Computed values

In5N4P (space group R3m), -0.75% uniaxial strain parallel to [0001]
functional: DFT-HSE06
theoretical energy gap: 0.0 eV

ordered CuAlSe0.5S1.5 (space group C2), -1% uniaxial strain parallel to [010]
functional: BLYP
theoretical energy gap: 1.7 eV

ordered CsCdBr0.5Cl2.5 (space group Cm)
functional: GW (G₀W₀@HSE06)
theoretical energy gap: 5.7 eV

ordered VGe0.75Sn0.25 (space group R3m)
functional: r2SCAN+SOC
theoretical energy gap: 0.0 eV

Cu3VS2Te2 (space group Cmm2)
functional: LDA+U
theoretical energy gap: 0.7 eV

W2OF8 (space group C2/m), (001) in-plane biaxial strain of +2.4%
functional: HISS
theoretical energy gap: 1.6 eV

Ga3PSb2 (space group I-4m2), external pressure of 0.5 GPa
functional: DFT-HSE06
theoretical energy gap: 0.9 eV

RuCu7 (space group Fm-3m)
functional: MS2
theoretical energy gap: 0.0 eV